Calculated properties

gaseous TiH4, name: titanium tetrahydride by ωB97M-V//ωB97X-D3(BJ) -> contribution of hydrogen 1s atomic orbitals to the molecular orbital that loses an electron on vertical ionization 60 %, contribution of titanium 3d atomic orbitals to the molecular orbital that loses an electron on vertical ionization 35 %, r_rms (ionized orbital, vertical ionization) 1.6 Å
wurtzite AlN with Zn on 25% of the cation sites and Ti on 25% of the cation sites, stress-free, one quasi-random Al24Zn12Ti12N48 cell, uniform polarization reversal through the layered hexagonal structure by r2SCAN+rVV10 (remark: this method missed its lab check; real films switch at far lower fields) -> Ec (intrinsic, max. path slope, forward) 15.8 MV/cm, intrinsic coercive field for backward switching, from the steepest slope of the energy path 14.9 MV/cm